formula; space group; functional; result
ScGe2; Cmcm; AM05; electronic DOS in a window of about ±0.2 eV centered on the Fermi energy 0.411 states/eV per atom
AuBGeO4; I-4; MS2; calculated minimum direct energy gap 0.973 eV